Ir5Sn7 in I4mm, uniaxially strained by +3% along [001]
functional: revTPSS
calculated energy gap: 0.00 eV